DFT results

WO3 (space group #14), interstitial iron, Δμi = 0 for all elements, relative to the elemental phases by r2SCAN with HSE06 band edges (remark: a lower state may be missing; not checked against measurements) → defect formation energy at mid-gap -3.58 eV, stable charge state q at midgap EF 3 e
α-quartz SiO2 (space group #154), interstitial lithium paired with a zirconium-on-silicon substitution, M_tot = 0 μ_B at q = +1, M_tot = 1 μ_B at q = 0 by DD-r2SCAN → total mass-weighted distortion ΔQ (+1/0) 3.18 amu^½ Å, largest atom displacement on changing charge state, +1/0 0.26 Å
aminated monoclinic HfO2(001), with 3.8 bridging NH2 and 3.8 bridging OH per nm², Hf atom (in C8H25HfN4; bonded to 4 N, and to O and N of the surface) of reacted Hf(NMe2)4 (turned into C8H25HfN4 (with H from the slab, on N and O)), coverage 0.95 per nm² by PBEsol ΔSCF on r2SCAN+rVV10 geometries (remark: not checked against measurements; the surface is metastable, as it has a lower form; other products may be lower; less sure for a transition metal in a compound) → shift of the Hf 4f7/2 core-electron binding energy (CEBE) from that of Hf bonded to 4 N in an isolated Hf(NMe2)4 molecule -0.27 eV
amorphous ternary oxide containing indium and gallium in a mole ratio of 1 to 5, O atom (bonded to 3 Ga at 1.86 to 1.90 Å), melt-quench model no. 6, without defects by r2SCAN (remark: such values missed their lab check; a learned potential made the glass) → ¹⁷O QCC (C_Q) 5.05 MHz, electric field gradient asymmetry parameter 0.59